Computed values

the gas-phase Cl/N(CH<sub>3</sub>)<sub>2</sub> exchange between TiCl<sub>4</sub> and Al(N(CH<sub>3</sub>)<sub>2</sub>)3 yielding Ti(N(CH<sub>3</sub>)<sub>2</sub>)Cl<sub>3</sub> and Al(N(CH<sub>3</sub>)<sub>2</sub>)2Cl was studied in ωB97X-D3(BJ), where its length of the first reactant's titanium–chlorine bond undergoing reaction equals 2.16 Å, its Ti-Cl Mayer BO (reacting bond, reactant 1) equals 1.20, its Hirshfeld atomic charge on titanium in reactant 1 equals 0.42 e, its d(Al–N) of the reacting bond in the second reactant equals 1.78 Å, its Mayer bond order in reactant 2 of the Al–N bond involved in the reaction equals 1.11 and its charge on the aluminum centre in the second reactant by Hirshfeld partitioning equals 0.58 e.
Ni<sub>Si</sub> in diamond cubic elemental silicon was studied in DFT-HSE06 (remark: unreliable, as a larger cell changes the relaxation energy greatly; this method missed its lab check on levels), where its average phonon energy for hole capture in charge state -1 equals 37 meV.